AlCd2In3O8 (R-3m, #166), +3.6% equibiaxial strain in (0001) | HSE06@PBE | calculated bandgap energy: 2.15 eV
As4Ca3Cl4P2 (P3m1, #156), lattice parameters set to Pb3P2As4Cl4 values | DFT (LDA) | calculated bandgap energy: 0.00 eV
MgCdSn2O6 (R3), -2% biaxial strain in the (0001) plane | HSE06@PBE | calculated bandgap energy: 3.30 eV
Ga4Zn (Ccce, #68) | DFT-PBE | calculated bandgap energy: 0.00 eV